Calculated properties

formula; case; functional; remark; result
clean TiN (100) facet; "reaction WOCl4 → WOCl3* + Cl* at a full inhibitor layer of butanethiol (bound by BuSH → C4H9S* + ½ H2; 5.6 per nm²), less one molecule per cell,, 1.78 nm² cell"; r2SCAN+rVV10; "other bonds change too; the inhibitors move aside, over an unknown barrier; the reference layer relaxed to a lower form"; "transition-state W–Cl distance (reacting atoms) 3.17 Å; transition-state W–Ti distance (reacting atoms) 3.47 Å; transition-state Cl–Ti distance (reacting atoms) 4.94 Å"
bare W(110) slab; "reaction Y(MeCp)3 → C18H20Y* + H* (by C-H scission; Y(MeCp)3 = tris(methylcyclopentadienyl)yttrium), 1.13 nm² cell"; r2SCAN+rVV10; crowded by its periodic images; "partial charge of the reacting W atom at the transition state from Bader analysis 0.28 e; partial charge of the reacting C atom at the transition state from Bader analysis -0.46 e; partial charge of the reacting H atom at the transition state from Bader analysis -0.17 e"